Computed values

LC-ωPBE run on SnNaBr3 (Cmc2_1) finished: calculated smallest direct gap = 7.589 eV